Calculated properties

formula & space group & functional & remark & result \\
\hline
monoclinic ordered Mg$_{0.4}$Zn$_{0.6}$O & Cm, No. 8 & DFT (PBEsol) & - & atomic volume 11.8 A^3/atom \\
cubic NbSb & P2$_1$3, No. 198 & DFT (PBEsol) & - & electron-phonon resistivity at 300 K 85.2 uOhm cm \\
triclinic Al$_2$BaSiSe$_6$ & P1, No. 1 & HSE06 hybrid DFT & without LO-TO splitting & highest optical phonon frequency at Γ 449 cm⁻¹ \\
trigonal MgLiNaS$_2$ & P3m1, No. 156 & PET-OMat-S (machine-learned potential) & without LO-TO splitting & highest optical phonon frequency at Γ 394 cm⁻¹ \\